Computed values

formula & case & method & remark & initial-state In 1s binding-energy shift (relative to its element's mean in the defect-free film) [eV] & initial-state In 1s binding-energy shift (relative to the same atom without the defect) [eV] \\
\hline
amorphous InGaZnO4 (cooled at 270 K/ps) & In atom (neighbours O at 2.10, 2.17, 2.20, 2.23, 2.24 and 2.32 Å; nearest metal Zn at 2.96 Å; 2.81 Å from the defect) at interstitial H (charge +1; as a hydroxyl; nearest metals Zn at 2.4 Å, Zn at 2.5 Å, Ga at 2.6 Å, In at 2.8 Å and Zn at 2.8 Å) & r2SCAN & not checked against measurements; a learned potential made the glass; includes a lasting rearrangement of the glass; without the cell's charged background, about 0.2 eV higher per unit of positive charge; with the core hole its sign may differ & 0.19 & 0.28 \\